At the rev-vdW-DF2 level, solid V(C11H21Si2)2 (C11H21Si2 has SMILES C[Si](C)(C)c1cc[c-]([Si](C)(C)C)c1) (molecular crystal, space group C2/c, 2 formula units per primitive cell) shows a mass per unit volume of 1.140 g cm⁻³, a lattice repeat distance along the unique axis of 17.624 Å and a lowest optical phonon frequency at Γ of 19 cm-1.

According to r2SCAN+rVV10, monoclinic HfO2 (P21/c) with Ca on 3.12% of its metal sites, 1.56% of its O sites vacant as charge compensation and an extra 1.56% vacant without it (stress-free, one quasi-random Hf31CaO62 cell) has a density (ρ) of 9.916 g cm⁻³ and an effective polar optical phonon frequency of 345 cm-1.